DFT results

Ti2TaW2Mo4 (C2/m)
functional: r2SCAN+SOC
remark: doubtful: it includes the strain energy of another functional's geometry
formation energy: -0.12 eV atom⁻¹

Ti2Ru (I4/mmm), (100) surface, 4.6 Å film
functional: vdW-DF-cx
density of states within about 0.2 eV of the Fermi energy: 1.515 states/eV per atom